Compound & Symmetry & Case & Functional & Remark & Magnetic moment [μB per atom] \\
\hline
ScCo2TaO6 & R3 & - & DFT (PBEsol) & doubtful: the cells may be in different spin or electronic states, so their differences needn't come from the stated change & 0.20 \\
Fe2Rh3Pt2 & C2/m & - & r2SCAN meta-GGA & not the ground state & 1.30 \\
LiLa2FeO6 & R-3 & -1% (11-20) biaxial strain & r2SCAN meta-GGA & not the ground state & 0.30 \\
Co4Ni & Immm & -0.8% (100) biaxial strain & r2SCAN meta-GGA & - & 1.59 \\
MnV2O2F8 & C2/m & at a pressure of 1 GPa & r2SCAN+rVV10 & - & 0.38 \\
B2 USb & - & - & WC & - & 1.38 \\
HfTiIr2Co2Ga2 & P-4m2 & on the lattice of HfMnIr2Co2Ga2 & DFT (PBEsol) & - & 0.23 \\
WCo2Pt & I-4m2 & magnetic ordering: ferromagnetic & r2SCAN meta-GGA & - & 0.60 \\
CoCu4 & P42/m & - & r2SCAN meta-GGA & - & 0.35 \\
CrVMoN3 & P3m1 & - & PBEsol+SOC & doubtful & 0.20 \\
MnPtBi2O8 & Cmmm & - & optPBE-vdW & - & 0.24 \\
Y2CoPt & P4/mmm & - & DFT (PBEsol) & - & 0.11 \\
FeS & P63/mmc & on the lattice of VS & DFT (PBEsol) & - & 1.02 \\
Rh3Co & P63/mmc & - & r2SCAN-L & - & 0.89 \\
CoPd2 & C2/m & magnetic ordering: ferromagnetic & r2SCAN meta-GGA & - & 0.90 \\
HfCrNi6 & Pmm2 & on the lattice of TaCrNi6 & HSE06 hybrid DFT & - & 0.14 \\
MnAl2 & P4/mmm & - & HSE06 hybrid DFT & - & 0.86 \\
NaAc2FeSe6 & Fm-3m & - & DFT (PBEsol) & - & 0.24 \\
Na2VS2F & C2/m & +3.38% [010]/[100] shear strain & HSE06 hybrid DFT & - & 0.00 \\
Sc2V2AsP3O16 & Cm & spins ferromagnetic & r2SCAN0 & - & 0.17 \\
Lu2IrCo & P4/mmm & at a pressure of 10 GPa & DFT (PBEsol) & - & 0.06 \\
ZrTa2Fe3 & P4/mmm & +1.2% biaxial strain in the (001) plane & SCAN & - & 0.38 \\
Rh3Co4Ti & Pmm2 & - & DFT (PBEsol) & - & 0.55 \\
FeIr3 & Pm-3m & +1.6% [001] uniaxial strain, lateral dimensions fixed & DFT (PBEsol) & - & 0.00 \\